Te2Se (No. 186), 2D sheet, 1L
functional: HISS+SOC
calculated smallest direct gap: 1.308 eV
m_h* (harmonic average over directions): 0.701 m₀

SrCsBr3(11-20) surface (No. 161), thickness t = 16.7 Å
functional: PBEsol
conduction band minimum below the vacuum level: 2.46 eV

LaPdAuSn2 (P4/nmm)
functional: HSE06
calculated bandgap energy: 0.00 eV

Pt4BaSi4(100) surface (No. 87), thickness t = 4.2 Å
functional: r2SCAN+SOC
density of electronic states g(E) within roughly 0.2 eV on either side of the Fermi level: 0.516 states/eV per atom

ordered CdS0.5Te0.5 (No. 156), neutral native Te interstitial, vs. pure elements, 36 atoms/cell
functional: PBEsol+D3(BJ)
remark: doubtful: it includes the strain energy of another functional's geometry
formation enthalpy: 0.79 eV

CdCa2Sb2(001) surface (No. 62), thickness t = 8.7 Å
functional: HSE06
conduction band minimum below the vacuum level: 2.50 eV

Hf3Ge2 (No. 127), Li-on-Hf substitution (4-fold site), substitution level 1/18
functional: r²SCAN
ΔE_sub: 1.14 eV

SrZn2, (10-11) film, about 14 Å thick, with Ca for the outermost Sr
functional: r²SCAN
workfunction: 3.04 eV

Al2Ga4Ag2Mg3 (No. 164)
functional: PBEsol
density of electronic states g(E) within roughly 0.4 eV on either side of the Fermi level: 0.293 states/eV per atom

Al3In3As4Sb2 (No. 21), neutral In monovacancy (next to 2 As and 2 Sb), vs. pure elements, 24 atoms/cell
functional: PET-OMAD-S (machine-learned potential)
formation enthalpy: 2.63 eV

Bi2Se2Te (R3m), sheet, 1 layer
functional: LDA
remark: doubtful
conduction band minimum below the vacuum level: 4.58 eV

PdAg2F4, slab cut parallel to the (010) plane, roughly 9 angstroms thick, using the ordered phase's crystallographic axes, outermost fluorine atoms replaced by chlorine
functional: r²SCAN
calculated smallest direct gap: 1.599 eV